With DFT (r2SCAN), we obtain for Ba6Y2W3O18 [R-3m] (calculated at 300 K) a frequency below which heat is carried (50%) of 57 cm-1 and a frequency below which heat is carried (90%) of 288 cm-1. With DFT (r2SCAN), we obtain for Pb2O3 (lead sesquioxide) [P2_1/c] a thermal expansion at 300 K (a) of 7.9 ppm/K, a thermal expansion at 300 K (b) of 12.8 ppm/K and a thermal expansion at 300 K (c) of 2.0 ppm/K. Calculations on Mg4Rh7P6 [Im-3m] with DFT (r2SCAN) yield a superconducting gap of 0.026 meV, a London penetration depth of 96 nm, a coherence length of 1900 nm, a Sommerfeld coefficient with phonon enhancement of 16 mJ/(K² mol of formula units), a states of both spins at Fermi level of 0.30 per eV per atom and a plasma energy of 2.4 eV. Calculations on perovskite barium zirconium sulfide with r²SCAN and r²SCAN+rVV10 yield a highest polar longitudinal frequency of 400 cm-1. With DFT (r2SCAN), we obtain for Zn2InGaO5 [P6_3/mmc] (calculated at 600 K) a lattice thermal conductivity (a) of 12 W/(m K), a lattice thermal conductivity (b) of 12 W/(m K) and a lattice thermal conductivity (c) of 7.0 W/(m K). Calculations on electrons in KHgSb [P6_3/mmc] with HSE06 with spin–orbit coupling yield a Seebeck coefficient at 300 K (doping 1e+18 per cm³) of -311 μV/K, a Seebeck coefficient at 300 K (doping 1e+19 per cm³) of -135 μV/K and a Seebeck coefficient at 300 K (doping 1e+20 per cm³) of -41 μV/K. Calculations on HfGeS4 [Cmc21] with r²SCAN+rVV10 and r²SCAN yield a largest shear thickness coupling k2 of 0.5 %, a largest clamped film e31f of 0.13 C/m² and a largest harvesting figure of 0.17 GPa. Calculations on electrons in Ca2BiO2(AsO4) [Cmc2_1] with HSE06 with spin–orbit coupling yield a Seebeck coefficient at 600 K (doping 1e+18 per cm³) of -648 μV/K, a Seebeck coefficient at 600 K (doping 1e+19 per cm³) of -450 μV/K, a Seebeck coefficient at 600 K (doping 1e+20 per cm³) of -254 μV/K and a Seebeck coefficient at 600 K (doping 1e+21 per cm³) of -70 μV/K.